crystal  space group  system  method  result
Cu2CdSiO4  Pc, monoclinic  -  r2SCAN  Gibbs free energy of OH adsorption -0.12 eV; OER overpotential 0.87 V; ΔG_O* − ΔG_OH* 1.81 eV; unsigned offset of the step free energy ΔG(OH → O) from 1.6 eV 0.21 eV
Hf4NbC5 (hafnium niobium carbide)  R-3m, rhombohedral  dilute Cl dopant  r2SCAN  E_sol(Cl_C) 0.39 eV; ΔH_sol(Cl on C site) at saturation 2.54 eV; Cl_C defect relaxation volume ΔV_rel 11.9 Å^3